HSE06 (relaxed in HSE06) run on O interstitial in low-density amorphous InGaZnO4 (5.53 g/cm³), site hosting a peroxide anion at net defect charge 0, cation–O distances 1.94 Å (Ga) and 2.19 Å (In) for one atom, 2.02 Å (Ga) and 2.14 Å (In) for the other (remark: a learned potential made the glass; not checked against measurements, and a related check on crystals missed; the RPA puts such levels lower in energy; one site in one model) finished: transition level ε(2−/0) measured down from the CBM = 1.14 eV
rev-vdW-DF2 run on B-site Mn substitutional in a freestanding hexagonal BN sheet (remark: the conduction band edge is a weakly bound state; such values missed their lab check) finished: transition level ε(0/+) measured down from the CBM = 3.77 eV, transition level ε(−/0) measured down from the CBM = 1.25 eV
HSE06 run on an O vacancy in amorphous In-W-Zn oxide (In:W:Zn = 3:1:2), mean over 4 sites with 2 In + 2 Zn around the O site (remark: a learned potential made the glass; not checked against measurements; the RPA puts such levels lower in energy; single trapped electrons weren't searched, and may be lower in hybrids; some of its traps are shallow in r2SCAN, and may ionise in a larger cell; at some sites another trap is over 1 eV lower) finished: transition level ε(0/2+) measured down from the CBM = 0.33 eV, trap depth below EC of the (+2/0) level, after any downhill migration hop in each charge state = 0.24 eV